formula, space group, system, method, remark, result
amorphous In-Ga-Zn oxide (In:Ga:Zn = 1:4:1), -, "O atom (neighbours Ga at 1.81 Å (which has 4 O), Zn at 1.92 Å (4 O), Ga at 1.97 Å (3 O); 3.49 Å from the defect) at an O vacancy with one H 3.1 Å away (charge -1; as H on metal; the missing O was bonded to 3 Ga; the metals nearest to the vacant site are Ga at 1.6 Å, Ga at 2.3 Å, Ga at 2.6 Å, Ga at 3.0 Å and Zn at 3.2 Å)", LAK ΔSCF on r2SCAN geometries, "not checked against measurements; a learned potential made the glass; it may ionize in a larger cell; metals trap two of the electrons, and in HSE06 such forms are almost never as stable as charge +1; includes a lasting rearrangement of the glass; without the cell's charged background, about 0.2 eV higher per unit of positive charge", O 1s BE shift vs. mean O BE of the defect-free film -0.34 eV
non-crystalline Ga-Zn oxide of metal composition Ga:Zn = 1:1, -, "O atom (of a hydroxyl; neighbours Ga at 1.86 Å (which has 4 O), Zn at 1.97 Å (4 O); H at 0.986 Å; 0.99 Å from the defect) at interstitial H (charge +1; as a hydroxyl; nearest metals Ga at 2.4 Å, Zn at 2.4 Å, Ga at 2.7 Å, Ga at 2.7 Å and Zn at 2.9 Å)", r2SCAN ΔSCF, "a learned potential made the glass; includes a lasting rearrangement of the glass; without the cell's charged background, about 0.2 eV higher per unit of positive charge", O 1s BE shift vs. mean O BE of the defect-free film 1.33 eV
pristine bixbyite-type In₂O₃(111), -, "O atom (bonded to C, and to In of the surface) of intact adsorbed acetic acid, coverage 0.56 per nm²", PBEsol ΔSCF on r2SCAN+rVV10 geometries, "not checked against measurements; at best metastable, as a reacted form is lower", "E_B(O 1s) − E_B(O 1s, O bonded to C in AcOH gas) -2.91 eV"
Al₂O₃/Al₀.₂₅Ga₀.₇₅N(0001) interface, -, O atom (bonded to 2 Al at 1.82 to 1.83 Å and 1 Ga at 1.95 Å; 2.5 Å from the defect's centre; 1.0 Å into the amorphous Al2O3 from the interface at the Ga face (0001) of Al0.25Ga0.75N) at an O vacancy (charge +1; spin moment 1 μB; 3.0 Å into the amorphous Al2O3 from the interface at the Ga face (0001) of Al0.25Ga0.75N) in a stack, r2SCAN ΔSCF on HSE06 geometries, atoms' shifts narrowly missed their lab check; one small model of the interface; the glass has partly ordered; the mean of any spin-split line, O 1s core-level shift relative to the same atom in the defect-free structure 0.48 eV
amorphous In-Ga-Zn-O (In:Ga:Zn = 3:2:1), -, O atom (of those within 4 Å) whose 1s level changes most at an O vacancy (charge +2), HSE06 ΔSCF on r2SCAN geometries, "not checked against measurements; a learned potential made the glass; without the cell's charged background, about 0.2 eV higher per unit of positive charge; some sites aren't minima in HSE06; some sites include a lasting rearrangement of the glass", "ΔE_B(O 1s) relative to the O average in the defect-free film (mean of 36 sites) 0.41 eV; O 1s BE shift vs. the defect-free film's O mean (lowest of 36 sites) -0.69 eV; O 1s core-level binding energy shift relative to the O average in the defect-free film (maximum over 36 sites) 1.52 eV; ΔBE(O 1s) vs. the defect-free film's O mean, avg. of the 4 sites bonded to 2 In + 1 Ga 0.20 eV; O 1s core-level shift (CLS) averaged over the 5 sites with 2 In, 1 Ga and 1 Zn as bonded neighbours, referenced to the mean O binding energy in the defect-free film 0.64 eV; mean O 1s binding energy of the 3 sites bound to 3 In minus that of all O atoms in the defect-free film 0.18 eV"
a-HfO₂ on a-In₂O₃, -, O atom (bonded to 1 O at 1.42 Å and 2 In at 2.20 to 2.22 Å; 3.6 Å from the defect's centre; 3.1 Å into the amorphous In2O3 from the interface) at an In vacancy with added 3 H (charge +6; 3.0 Å into the amorphous In2O3 from the interface) in a stack, PBEsol ΔSCF on HSE06 geometries, atoms' shifts narrowly missed their lab check; one small model of the interface; includes a wider rearrangement of the stack; an unsure alignment, "O 1s core-level shift relative to the same atom in the defect-free structure 3.29 eV; initial-state part of the defect-induced O 1s BE shift (same atom, with vs. without the defect) 2.98 eV; O 1s ΔBE, final-state part (with defect minus without, same atom) 0.31 eV"
amorphous In-Ga-Zn-O (In:Ga:Zn = 1:3:6), -, "O atom (neighbours Ga at 1.84 Å (which has 4 O), Zn at 1.96 Å (3 O), Zn at 2.09 Å (5 O), Zn at 2.23 Å (4 O); 2.83 Å from the defect) at an O vacancy holding one H (charge +1; as H on metal; the missing O was bonded to 1 Ga and 3 Zn; nearest metals Ga at 1.8 Å, Zn at 2.0 Å, Zn at 2.3 Å, Zn at 2.8 Å and Ga at 3.4 Å)", r2SCAN ΔSCF, "not checked against measurements; a learned potential made the glass; without the cell's charged background, about 0.2 eV higher per unit of positive charge", O 1s BE shift vs. mean O BE of the defect-free film 0.01 eV
non-crystalline In-Zn oxide of metal composition In:Zn = 1:3, -, "O atom (neighbours Zn at 1.88 Å (which has 4 O), Zn at 1.94 Å (4 O), Zn at 1.97 Å (4 O), Zn at 1.99 Å (4 O)), defect-free, quenched sample 6", r2SCAN ΔSCF, not checked against measurements; a learned potential made the glass, O 1s BE shift vs. mean O BE of the defect-free film 0.39 eV
alpha-Al2O3, R-3c, "Mg on Al's site next to Y on Al's site, charge -1, atom: O with 2 Al at 1.79 to 1.87 Å, 1 Mg at 1.97 Å and 1 Y at 2.23 Å, 2.0 Å from the defect", PBEsol ΔSCF on r2SCAN geometries, such values missed their lab check, "E_B(O 1s) − E_B(O 1s, perfect crystal) -1.25 eV"
clean (1̄11) face of ZrO₂ in the monoclinic phase, -, "O atom (in C12H10Co2O6; bonded to C, and to Zr of the surface; O-C 1.15 Å, O-surface Zr 2.55 Å) of reacted dicobalt hexacarbonyl tert-butylacetylene (rearranged), coverage 0.75 per nm²", PBEsol ΔSCF on r2SCAN+rVV10 geometries, "not checked against measurements; other products may be lower; less sure, as electrons probably drifted into a level that the hole pulls down", core-level O 1s binding-energy shift (relative to O bonded to C in gaseous CCTBA) -0.21 eV
non-crystalline Ga-Zn oxide of metal composition Ga:Zn = 5:1, -, "O atom (neighbours Ga at 1.84 Å (which has 4 O), Ga at 2.01 Å (4 O), Zn at 2.05 Å (5 O), Ga at 2.23 Å (5 O); 2.58 Å from the defect) at an O vacancy (charge +2; the missing O was bonded to 3 Ga; nearest metals Ga at 2.1 Å, Ga at 2.6 Å, Ga at 2.7 Å, Ga at 2.9 Å and Ga at 3.8 Å)", LAK ΔSCF on r2SCAN geometries, "not checked against measurements; a learned potential made the glass; includes a lasting rearrangement of the glass; without the cell's charged background, about 0.2 eV higher per unit of positive charge", O 1s BE shift vs. mean O BE of the defect-free film 0.16 eV
monoclinic HfO2(001) on amorphous SiO2, -, O atom (bonded to 3 Hf at 2.05 to 2.12 Å; 0.3 Å from the defect's centre; 3.1 Å into the monoclinic HfO2 from the interface) at an O vacancy (charge +2; 3.4 Å into the monoclinic HfO2 from the interface) in a stack, HSE06 ΔSCF, atoms' shifts narrowly missed their lab check; one small model of the interface; atoms move off their sites; the defect has rebonded away from its first site, O 1s core-level shift relative to the same atom in the defect-free structure 1.41 eV
low-density amorphous structure of InGaZnO₄ at 4.75 grams per cubic centimetre, -, "O atom (neighbours Ga at 1.80 Å (which has 4 O), Ga at 1.86 Å (4 O), Ga at 2.27 Å (4 O); 2.59 Å from the defect) at an O vacancy (charge 0; the missing O was bonded to 2 In and 1 Ga; nearest metals Ga at 1.4 Å, In at 2.0 Å, In at 2.0 Å, Ga at 3.1 Å and Zn at 3.1 Å)", LAK ΔSCF on r2SCAN geometries, not checked against measurements; a learned potential made the glass, O 1s BE shift vs. mean O BE of the defect-free film -0.15 eV
a-HfO₂ on a-InGa₃Zn₂O₈, -, "O atom (bonded to 1 H at 0.96 Å, 1 Ga at 1.85 Å and 1 In at 2.34 Å; bonded to the added H; 3.4 Å into the amorphous InGa3Zn2O8 from the interface) at C on O's site with added H (charge +7; 2.9 Å into the amorphous InGa3Zn2O8 from the interface) in a stack", PBEsol ΔSCF on HSE06 geometries, atoms' shifts narrowly missed their lab check; one small model of the interface; includes a wider rearrangement of the stack; an unsure alignment; atoms move off their sites, E_B − ⟨E_B⟩ for O 1s (average taken inside the amorphous InGa₃Zn₂O₈ without the defect) 2.44 eV; initial-state contribution to the O 1s core-level shift relative to the mean line position inside defect-free amorphous InGa₃Zn₂O₈ 1.69 eV; final-state contribution to the O 1s core-level shift relative to the mean line inside defect-free amorphous InGa₃Zn₂O₈ 0.75 eV
clean (100) surface of copper, -, "O atom (in OH; bonded to H, and to 4 Cu of the surface; one of 2 alike) of reacted H2O2 (split into 2 × OH (on Cu)), coverage 0.99 per nm²", PBEsol ΔSCF on r2SCAN+rVV10 geometries, not checked against measurements; other products may be lower, O 1s core-level shift relative to O bonded to H and O in gas-phase H₂O₂ (adsorbate-free surface's work function added) -4.78 eV
ordered Hf₀.₅Zr₀.₅O₂, "Pc, No. 7", "Ti_Hf–C_O pair, polar orthorhombic phase, Hf and Zr in alternate (001) planes, charge +2, on the O site with 2 Hf at 2.04 to 2.13 Å and 1 Zr at 2.17 Å, atom: O with 1 C at 1.46 Å, 1 Ti at 2.03 Å, 1 Zr at 2.35 Å and 1 Hf at 2.64 Å, 1.5 Å from the defect", HSE06 ΔSCF on r2SCAN geometries, such values missed their lab check, O 1s binding energy shift with respect to the corresponding site in the pristine bulk 1.81 eV; O 1s binding energy minus its site-averaged value in the defect-free lattice 1.57 eV